rev-vdW-DF2//r2SCAN+rVV10 run on α-cristobalite SiO2(101) surface with a coverage of 4.9 F/nm², etch step (*O)SiF3 + H2O(g) → *OH + SiF3(OH)(g) (H2O breaking the last Si-O back bond; once the site has reacted with 2 HF), 1.63 nm² cell (remark: r2SCAN+rVV10 missed its lab check on barriers) finished: activation energy Ea with respect to the adsorbed reactant state = 1.27 eV, transition state energy ETS referenced to the free reactants = 0.75 eV, backward barrier from the surface-bound products = 1.13 eV